r²SCAN gives rhombohedral YInAl2O6 (R3) a calculated energy band gap of 3.90 eV. HSE06@PBE gives rhombohedral Rb4MoSe3S (R3m) (remark: doubtful: the k-points may have missed a band edge, or a crossing of bands) a calculated energy band gap of 1.40 eV.